| Crystal | Space group | System | Theory | Remark | ω_max(Γ) [cm^-1] |
|---|---|---|---|---|---|
| trigonal Al2 As2 In1 Sb1 | P3m1, #156 | - | r2SCAN | without LO-TO splitting | 364 |
| rhombohedral Ag2 Cl6 In1 Na1 | R3, #146 | -3% biaxial strain parallel to (0001) | r2SCAN | without LO-TO splitting | 277 |
| hexagonal Rb1 Sb1 Zn1 | P6_3/mmc, #194 | - | PBEsol | without LO-TO splitting | 206 |
| ScBrI2 | P21/m | - | PET-OMat-S (machine-learned potential) | doubtful: it relaxed to a cell whose proportions differ from the given one's by over 8%; without LO-TO splitting | 254 |
| monoclinic Hf1 La2 O7 Zr1 | Cm, #8 | - | r2SCAN | without LO-TO splitting | 787 |
| trigonal Ge1 S2 Se6 Sn3 | P3m1, #156 | (0001) biaxial strain, ε∥ = +1.6%, ε⊥ = 0 | MACE-MPA-0+D3(BJ) (machine-learned potential) | without LO-TO splitting | 300 |
| Mn3Si | Pm-3m | - | HSE06 | doubtful; without LO-TO splitting | 247 |
| orthorhombic Ni1 V2 | Fmmm, #69 | +2% biaxial strain parallel to (010) | PET-OMat-S (machine-learned potential) | without LO-TO splitting | 264 |